{"compound": "GaNi2Pt", "space_group": "I-4m2", "method": "PBEsol", "incompressibility [GPa]": 220}
{"compound": "MoNi7", "space_group": "Fm-3m", "system": "neutral Ni-on-Mo antisite, 32-atom cell, Ni-rich", "method": "optPBE-vdW", "remark": "doubtful: it includes the strain energy of another functional's geometry", "energy of formation [eV]": -0.44}